First-principles data

With PET-MAD-S 1.6 (machine-learned potential), we obtain for GaN (sheared by +6.75% between the [1-100] and [11-20] axes) a softest optical mode frequency at q = 0 (negative if unstable) of 138.2 1/cm. Calculations on KNaTl2Cl4 (space group P2/m) (on the lattice of KNaTl2Br4) with DFT-r2SCAN yield a softest optical mode frequency at q = 0 (negative if unstable) of -34.20 1/cm, a mean electronic dielectric constant ε∞ of 2.852 and a direction-averaged n(0) of 1.689. Calculations on HRhS2 (space group Pmn2_1) with vdW-DF-cx yield a softest optical mode frequency at q = 0 (negative if unstable) of 94.50 1/cm. Calculations on Pd3Ag (space group Pm-3m) (under biaxial strain of -2.25% in the (001) plane, other dimensions fixed) with MACE-MPA-0 (machine-learned potential) yield a softest optical mode frequency at q = 0 (negative if unstable) of 132.9 1/cm. Calculations on LiO (space group C2/m) (at p = 1.5 GPa) with DFT-PBEsol yield a softest optical mode frequency at q = 0 (negative if unstable) of 204.0 1/cm, an average lattice thermal conductivity at 300 K of 12.94 W m-1 K-1 and an average lattice thermal conductivity of the isotopically pure crystal at 300 K of 13.05 W m-1 K-1. With DFT-PBEsol, we obtain for Ti2Au3Ag (space group P4mm) a softest optical mode frequency at q = 0 (negative if unstable) of 64.81 1/cm. Calculations on ordered Al0.75Ga0.25P0.5As0.5 (space group Amm2) with DFT-PBEsol yield a softest optical mode frequency at q = 0 (negative if unstable) of 72.26 1/cm, a mean electronic dielectric constant ε∞ of 9.612 and a direction-averaged n(0) of 3.100. With PET-MAD-S 1.6 (machine-learned potential), we obtain for YScCSe (space group P63mc) a softest optical mode frequency at q = 0 (negative if unstable) of 83.75 1/cm. Calculations on Li2AlIrO4 (space group P2/m) with DFT-PBEsol yield a softest optical mode frequency at q = 0 (negative if unstable) of 139.4 1/cm, a mean electronic dielectric constant ε∞ of 4.540 and a direction-averaged n(0) of 2.131. Calculations on Co6Zn3Si2Ge (space group Cmmm) (-1% biaxial strain parallel to (001)) with SevenNet-0 (machine-learned potential) yield a softest optical mode frequency at q = 0 (negative if unstable) of 90.03 1/cm. With PET-OMAD-S (machine-learned potential), we obtain for TiNbAlC (space group P-6m2) a softest optical mode frequency at q = 0 (negative if unstable) of 84.25 1/cm. Calculations on MgZr2Ta (space group Cmmm) with DFT-PBEsol yield a softest optical mode frequency at q = 0 (negative if unstable) of 17.43 1/cm. Calculations on CuHg2ScSe4 (space group I-4) with DFT-r2SCAN yield a softest optical mode frequency at q = 0 (negative if unstable) of 27.39 1/cm. Calculations on CdAl3N (space group Pm-3m) with DFT-HSE06 yield a softest optical mode frequency at q = 0 (negative if unstable) of 63.97 1/cm. Calculations on V2MoFe (space group F-43m) with DFT-PBEsol yield a softest optical mode frequency at q = 0 (negative if unstable) of 220.6 1/cm. Calculations on Ni2GaZn (space group P63/mmc) with MACE-MPA-0 (machine-learned potential) yield a softest optical mode frequency at q = 0 (negative if unstable) of 67.28 1/cm. With DFT-HSE06, we obtain for LaFeCoP2 (space group I-4m2) a softest optical mode frequency at q = 0 (negative if unstable) of 128.5 1/cm. Calculations on CdHgZn2S4 (space group Amm2) with DFT-r2SCAN yield a softest optical mode frequency at q = 0 (negative if unstable) of 27.77 1/cm, an average lattice thermal conductivity at 300 K of 3.530 W m-1 K-1 and an average lattice thermal conductivity of the isotopically pure crystal at 300 K of 3.646 W m-1 K-1. With DFT-r2SCAN, we obtain for ScAl4As5 (space group I-4) (using the GaAl4As5 cell parameters) a softest optical mode frequency at q = 0 (negative if unstable) of 93.13 1/cm, a mean electronic dielectric constant ε∞ of 8.422, a direction-averaged n(0) of 2.902 and a birefringence (ne − no) of -0.001. Calculations on CsNO3 (space group R32) with SevenNet-0 (machine-learned potential) yield a softest optical mode frequency at q = 0 (negative if unstable) of -49.12 1/cm. Calculations on Pt3Al (space group Pm-3m) (-3.6% biaxial strain in the (001) plane, other dimensions held) with DFT-PBEsol yield a softest optical mode frequency at q = 0 (negative if unstable) of 122.4 1/cm. Calculations on Ag2Au2SnPbO4 (space group C2) (-0.5% biaxial strain parallel to (001)) with DFT-r2SCAN yield a softest optical mode frequency at q = 0 (negative if unstable) of 25.29 1/cm. With DFT-PBEsol, we obtain for Cu2CoSiS4 (space group I-42m) (remark: not the ground state) a softest optical mode frequency at q = 0 (negative if unstable) of 91.59 1/cm. Calculations on SiP (space group R-3m) (at p = 1.5 GPa) with optPBE-vdW yield a softest optical mode frequency at q = 0 (negative if unstable) of 110.2 1/cm.